Computed values

- Cd2SnS2Se [P3m1, trigonal]: DFT-PBE density of states within about 0.2 eV of the Fermi level 0.118 states/eV per atom, shear modulus (Hill average) 10.36 GPa, Young's modulus (Hill average) 27.80 GPa, elastic constant C11 67.28 GPa, elastic constant C12 49.29 GPa, elastic constant C13 12.14 GPa
- CaIn2AsP [P6_3mc, hexagonal]: DFT-PBE formation energy -0.6 eV per atom
- Sc6InN7 [R-3m, rhombohedral]: optB88-vdW calculated smallest direct gap 1.192 eV
- ZrHfO4 [P-4m2, tetragonal]: DFT (LDA) (remark: doubtful) hole mass (harmonic mean over directions) 1.581 m_e